Computed values

hexagonal GaTe (shear strain of +3.6% between the [112̄0] and [11̄00] directions) was studied in r²SCAN+D3(BJ), where its average nearest-neighbour interatomic distance equals 2.538 Å, its min. Te–1NN distance equals 2.652 Å and its longest Te bond length in the first coordination shell equals 2.676 Å. Cs₂RbTlPd₂S₄ (Cm) (shear strain of +2.25% between the [001] and [010] directions) was studied in DFT-r2SCAN, where its average nearest-neighbour interatomic distance equals 2.753 Å, its min. Rb–1NN distance equals 3.450 Å and its longest Rb bond length in the first coordination shell equals 4.516 Å. Within DFT-PBEsol, lanthanum silver telluride (LaAgTe₂) (P4̄2₁m) (lattice parameters set to TbAgTe₂ values) is found to have an average nearest-neighbour interatomic distance of 2.938 Å and an average distance from the La site to its 6 nearest neighbors of 3.073 Å. Within DFT-r2SCAN, In₃GaB₂P₆ (P3m1) (lattice parameters set to In₃GaB₂As₆ values) is found to have an average nearest-neighbour interatomic distance of 2.324 Å and an average distance from the P site to its first coordination shell of 2.463 Å. the Mg-Y-Sc-Ni compound MgYScNi₂ (I4̄m2) (lattice parameters set to MgYScPt₂ values) was studied in DFT-r2SCAN, where its average nearest-neighbour interatomic distance equals 2.696 Å and its average distance from the Ni site to its 5 nearest neighbors equals 2.696 Å. the Mg-Y-Zn-Ga compound MgYZn₂Ga (I4̄m2) (lattice parameters set to MgYZn₂Pb values) was studied in DFT-r2SCAN, where its average nearest-neighbour interatomic distance equals 2.736 Å and its average distance from the Ga site to its 8 nearest neighbors equals 2.883 Å. Sn₂CdO₂Cl₂ (C2/m) (lattice parameters set to Sn₂ZnO₂Cl₂ values) was studied in r²SCAN+rVV10, where its average nearest-neighbour interatomic distance equals 2.299 Å and its average distance from the Cd site to its 2 nearest neighbors equals 2.135 Å. CuIn (P-1) (on the lattice of AuIn) was studied in DFT-PBEsol, where its average nearest-neighbour interatomic distance equals 2.785 Å and its average distance from the Cu site to its 9 nearest neighbors equals 2.854 Å. titanium chromium nitride (Ti₂CrN) (R3̄m) (lattice parameters set to Zr₂CrN values) was studied in DFT-r2SCAN, where its average nearest-neighbour interatomic distance equals 2.421 Å and its average distance from the Ti site to its 3 nearest neighbors equals 2.153 Å. Within DFT-r2SCAN, Ta2WRu2 (I4mm) (on the lattice of Ta2WMo2) is found to have an average nearest-neighbour interatomic distance of 2.732 Å and an average distance from the Ru site to its 8 nearest neighbors of 2.788 Å. Within DFT-r2SCAN, Sr2Ni2Ru2Si3Ge (C2) (+1.5% biaxial strain in the (001) plane, other dimensions held) is found to have an average nearest-neighbour interatomic distance of 2.523 Å, a min. Ru–1NN distance of 2.333 Å and a longest Ru bond length in the first coordination shell of 2.426 Å. HfTa2W3C6 (P4mm) (on the lattice of HfTa2Nb3C6) was studied in DFT-r2SCAN, where its average nearest-neighbour interatomic distance equals 2.220 Å and its average distance from the W site to its 6 nearest neighbors equals 2.245 Å.